{"compound": "an O vacancy in amorphous InGaZnO4", "method": "HSE06 (relaxed in HSE06)", "remark": "a learned potential made the glass; not checked against measurements; the RPA puts such levels lower in energy", "standard deviation over samples of the +2/0 transition level, between each charge's most stable site [eV]": 0.06}